Computed values

Formula & Space group & experiment & Functional & Result \\
\hline
YPt2Si2 & I4/mmm & - & r2SCAN & volume-normalised absorption cross-section of a small spherical particle in water over 400–700 nm 22 μm²/μm³; volume-normalised absorption cross-section of a small spherical particle in water over 700–1350 nm 5.8 μm²/μm³ \\
IrNi$_{2}$MgB & P4/mmm, #123 & - & r2SCAN & abs(C$_{Q}$) for Ni 13.9 MHz; position of the highest-frequency peak in the nickel NQR spectrum 7.18 MHz; electric field gradient V$_{zz}$ at B -0.45 ×10²¹ V/m²; (V$_{xx}$ − V$_{yy}$)/V$_{zz}$ at the B site 0.00; abs(C$_{Q}$) for B 0.444 MHz; position of the highest-frequency peak in the boron NQR spectrum 0.222 MHz \\
Ag$_{4}$Sb & I4/m, #87 & - & r2SCAN & total DOS at the Fermi energy calculated with SOC 0.29 per eV per atom \\
L12 trinickel aluminide & - & formation enthalpy = -36.6 kcal/mol (L1_2) & r2SCAN & E$_{f}$ -0.42 eV per atom \\
HfCe$_{2}$Ca$_{3}$P$_{6}$ & C2/m, #12 & - & r2SCAN & mean atomic volume 23.4 A^3/atom \\
Rh$_{4}$Sc$_{3}$P$_{4}$ & Immm, #71 & - & r2SCAN & Sc 3d contribution to N(E$_{F}$) in states per eV per Sc atom 0.44; Rh 4d contribution to N(E$_{F}$) in states per eV per Rh atom 0.43; P 3p contribution to N(E$_{F}$) in states per eV per P atom 0.23 \\
CsBe$_{4}$B$_{3}$O$_{9}$ & Pnma, #62 & - & r²SCAN shifted to the HSE06 gap & a-axis refractive index at 589 nm 1.61; refractive index at 589 nm for light polarized along b 1.63; refractive index along the c axis at 589 nm 1.59 \\
Ca3Au2Ge3 & Cmcm & - & r2SCAN & average volume of calcium atoms by Bader partitioning 14.1 Å^3; average volume of gold atoms by Bader partitioning 28.3 Å^3; average volume of germanium atoms by Bader partitioning 26.0 Å^3 \\